Computed values

Calculations on orthorhombic Ag2 Ge1 S3 (Cmc21, no. 36) with r²SCAN+rVV10 yield a net moment of 0.00 μB/atom.

With r²SCAN, we obtain for rhombohedral mercury platinum oxide (Hg2Pt3O8) (R-3m, no. 166) a net moment of 0.00 μB/atom.